Formula	Symmetry	System	Method	Theoretical minimum direct band gap [eV]	measured
wurtzite zinc sulfide	P6_3mc	-1% biaxial strain in the (10-10) plane	revPBE+D3	2.690	unstrained ZnS (2H, P63mc): band gap = 3.91 eV (2 K, gap at Gamma)
ZnSiN2	P3m1	at 4.5 GPa	GW (G0W0 from PBE)	1.917	-
monoclinic ordered Al0.5Ga0.5PSe4	C2	-	PBEsol0	2.996	-
monoclinic ZrNbNO3	P2_1	-	HSE06	3.887	-
In2AlPAs2	Cm	at 3 GPa	HSE06@PBE	1.837	-
orthorhombic Rb2Ni3S4	Fmmm	-	r2SCAN	1.176	-
YSc2Al2N5	R3m	on the lattice of YSc2Ga2N5	r2SCAN	1.650	-
monoclinic ordered Mg0.25Cd0.5Hg0.25S	Cm	on the lattice of MgCd2HgSe4	HSE06@PBE	1.701	-